DFT results

| formula | space group | case | method | atomic volume [Å^3/atom] |
|---|---|---|---|---|
| TaNb2W3 | P4/mmm | - | PET-OMat-S (machine-learned potential) | 17.1 |
| Ga<sub>5</sub>In<sub>3</sub>N<sub>6</sub>As<sub>2</sub> | P3m1, No. 156 | - | DFT-PBEsol | 15.3 |
| LaAuGa<sub>6</sub> | P4/mmm, No. 123 | -2% (100) biaxial strain | DFT-HSE06 | 19.4 |
| LaTaSi<sub>3</sub> | P6<sub>3</sub>/mmc, No. 194 | - | DFT-r2SCAN | 19.4 |